{"compound": "V_Ga near the interface of pseudomorphic Al0.5Ga0.5N on GaN(0001)", "system": "4.2 Å into the GaN from interface 2, the N face, (000-1), of GaN against Al0.5Ga0.5N, at a site bonded to 4 N", "method": "HSE06 hybrid DFT", "remark": "one site in one model; the defect moves or rebonds away from this site; this method missed its lab check", "isotropic 14N hyperfine parameter at the most spin-polarized atom in charge state +2 [MHz]": 66.3}